At the rev-vdW-DF2//r2SCAN+rVV10 level, the reaction MoO2Cl2 → MoOCl2* + O* on Si(100)-(2×1) with two H per dimer, one on each dimer atom (1.18 nm² cell) (remark: r2SCAN+rVV10 missed its lab check on barriers; a lower, reacted state exists; a spin crossing wasn't calculated; a structure isn't fully relaxed; the path was followed in a higher electronic state) shows an activation barrier (from the adsorbed state) of 1.09 eV.
At the HSE06-D3(BJ)//r2SCAN+rVV10 level, the etch step (*O)SiF3 + HCOOH(g) → *OH + SiF3(OCHO)(g) (HCOOH breaking the last Si-O back bond; once the site has reacted with 2 HF) on amorphous SiO2 slab terminated with OH at an areal density of 4.1 nm⁻² (at the Si that starts bonded to F at 1.56, F at 1.57, F at 1.57 and O at 1.60 Å, whose 1.60 Å bond breaks, 1.45 nm² cell) (remark: r2SCAN+rVV10 missed its lab check on barriers; a higher saddle may lie on the way; one patch of a glass that a learned potential made; one site of one small amorphous model; the saddle covers only a later part of the step; the surface is metastable, as it has a lower form) shows an activation barrier (from the adsorbed state) of 0.96 eV and a transition-state energy (relative to the separated reactants) of 0.39 eV.